Calculated properties

Pd₂Te (P6₃/mmc) was studied in DFT-r2SCAN, where its E_f equals -0.25 eV atom⁻¹.